{"compound": "Sc4CdCu2Zn", "space_group": "R-3m", "system": "-0.75% biaxial strain parallel to (0001)", "method": "HSEsol+SOC", "electronic density of states near the Fermi level (within about 0.2 eV) [states/eV per atom]": 0.558, "strain energy per atom [meV/atom]": 1.225, "half-trace of the in-plane stress tensor (compression negative) [GPa]": -1.504}
{"compound": "AgCuAl4", "space_group": "C2/m", "method": "r2SCAN", "electronic density of states near the Fermi level (within about 0.2 eV) [states/eV per atom]": 0.331}
{"compound": "Ca2WInO6", "space_group": "Fm-3m", "method": "PBEsol", "remark": "doubtful: the average over energy may be far from the value at the Fermi level itself, and can even change the other way", "electronic density of states near the Fermi level (within about 0.2 eV) [states/eV per atom]": 0.705}
{"compound": "NbW2S6", "space_group": "Cm", "method": "GFN1-xTB (tight binding)", "electronic density of states near the Fermi level (within about 0.2 eV) [states/eV per atom]": 0.636}